## Mo in Im-3m, free-standing 1.73 nm thick (100) film, 11 atomic layers
r2SCAN meta-GGA results
remark: this method missed its lab check on elements' work functions
WF: 3.77 eV

## Co lattice-matched in-plane to an Pd(110) substrate, 3 monolayers
r2SCAN+rVV10 results
remark: the slab's magnetism may be an artefact; two layers have merged into one denser, buckled layer
workfunction: 4.85 eV
shortest bond from the contact layer to a substrate Pd atom: 2.49 Å
average Bader charge of the first-layer atoms: 0.28 e
magnitude of the topmost atomic layer's Hirshfeld magnetic moment per atom (spin only): 2.04 μ_B
d-band center of the top layer relative to the Fermi level: -1.99 eV

## cubic ruthenium aluminide in Pm-3m, unsupported 1.04-nm-thick nanosheet with (100) faces, made, thickness 7 atomic layers, two Al-terminated surfaces, plus an ordered top-side N adlayer, areal density 5.6 at./nm²
RPBE on rescaled r2SCAN geometries results
remark: this method missed its lab check on elements' work functions
average work function of the top and bottom surfaces: 3.48 eV

## Mo lattice-matched in-plane to an Ru(0001) substrate, 2 monolayers
r2SCAN+rVV10 results
workfunction: 5.25 eV
shortest bond from the contact layer to a substrate Ru atom: 2.70 Å
average Bader charge of the first-layer atoms: 0.27 e
magnitude of the topmost atomic layer's Hirshfeld magnetic moment per atom (spin only): 0.00 μ_B
d-band center of the top layer relative to the Fermi level: -0.01 eV

## layer of C adatoms on the Al-terminated (100) surface of NiAl, periodic surface cell of 1.0 square nanometres
rev-vdW-DF2 results
remark: the surface itself rearranges
work function Φ at 9.0 nm⁻²: 4.33 eV
average net Bader charge on each adsorbate at 9.0 nm^-2: -2.56 e

## Mo lattice-matched in-plane to an Pd(100) substrate, 1 ML
r2SCAN+rVV10 results
remark: the slab's magnetism may be an artefact
workfunction: 5.15 eV
shortest bond from the contact layer to a substrate Pd atom: 2.70 Å
average Bader charge of the first-layer atoms: 0.35 e
magnitude of the topmost atomic layer's Hirshfeld magnetic moment per atom (spin only): 0.00 μ_B
d-band center of the top layer relative to the Fermi level: -0.20 eV

## Al3Sc in Pm-3m, free-standing 0.71 nm thick (111) film, 3 atomic layers
r2SCAN meta-GGA results
remark: this method missed its lab check on elements' work functions
WF: 4.24 eV

## NO adlayer on the Si-terminated (10-11) surface of hexagonal MoSi2, periodic surface cell of 1.07 square nanometres
rev-vdW-DF2 results
work function Φ at 1.9 nm⁻²: 5.28 eV
average net Bader charge on each adsorbate at 1.9 nm^-2: -2.05 e
work function Φ at 2.8 nm⁻²: 5.32 eV
average net Bader charge on each adsorbate at 2.8 nm^-2: -2.12 e

## an adlayer of CH3O on Si-terminated C54-TiSi2(111), 1.36 nm² cell
rev-vdW-DF2 results
remark: the surface itself rearranges; at best metastable in rev-vdW-DF2; may be far too high, as forms that rebuild the surface were set aside
work function Φ at 12.5 nm⁻²: 2.80 eV
average net Bader charge on each adsorbate at 12.5 nm^-2: -0.82 e
work function Φ at 13.2 nm⁻²: 2.57 eV
average net Bader charge on each adsorbate at 13.2 nm^-2: -0.78 e

## tetragonal copper dialuminide in I4/mcm, unsupported 0.99-nm-thick nanosheet with (110) faces, made, 9-layer slab, Al-terminated on both sides, outermost Al–Al interlayer spacing 1.35 Å before relaxation, ordered H adlayer on the top surface at 4.9 atoms/nm²
PBEsol on rescaled r2SCAN geometries results
remark: this method missed its lab check on elements' work functions
average work function of the top and bottom surfaces: 4.36 eV

## Pd lattice-matched in-plane to an Zr(0001) substrate, 1 ML
r2SCAN+rVV10 results
remark: the slab's magnetism may be an artefact
workfunction: 4.18 eV
shortest bond from the contact layer to a substrate Zr atom: 2.70 Å
magnitude of the topmost atomic layer's Hirshfeld magnetic moment per atom (spin only): 0.00 μ_B
d-band center of the top layer relative to the Fermi level: -2.51 eV

## CH3O adsorbed on Cu(111), periodic surface cell of 0.9 square nanometres
rev-vdW-DF2 results
work function Φ at 1.1 nm⁻²: 4.55 eV
average net Bader charge on each adsorbate at 1.1 nm^-2: -0.56 e
work function Φ at 3.3 nm⁻²: 3.91 eV
average net Bader charge on each adsorbate at 3.3 nm^-2: -0.58 e
work function Φ at 4.4 nm⁻²: 3.68 eV
average net Bader charge on each adsorbate at 4.4 nm^-2: -0.58 e

## an adlayer of ScCp on Sc/Si-terminated ScSi(010) (axes c < a < b), 1.16 nm² cell
rev-vdW-DF2 results
remark: at best metastable in rev-vdW-DF2
work function Φ at 5.2 nm⁻²: 2.85 eV
average net Bader charge on each adsorbate at 5.2 nm^-2: -0.01 e

## pseudomorphic magnesium on a single layer of WSe2, 2 monolayers
r2SCAN+rVV10 results
workfunction: 3.37 eV
shortest bond from the contact layer to a substrate Se atom: 2.80 Å
magnitude of the topmost atomic layer's Hirshfeld magnetic moment per atom (spin only): 0.00 μ_B

## tetragonal titanium aluminide in P4/mmm, unsupported 1.83-nm-thick nanosheet with (001) faces, made, 9-atomic-layer film, symmetric Al termination, indexed in the four-atom cell setting
PBEsol on rescaled r2SCAN geometries results
remark: this method missed its lab check on elements' work functions
WF: 4.13 eV

## adlayer of Al(CH3) on the Al termination of Al3Ta(110), periodic surface cell of 1.4 square nanometres
rev-vdW-DF2 results
remark: lies above a mixture of thinner and denser layers in rev-vdW-DF2
work function Φ at 2.9 nm⁻²: 4.23 eV
average net Bader charge on each adsorbate at 2.9 nm^-2: 0.08 e
work function Φ at 4.3 nm⁻²: 4.50 eV
average net Bader charge on each adsorbate at 4.3 nm^-2: 0.12 e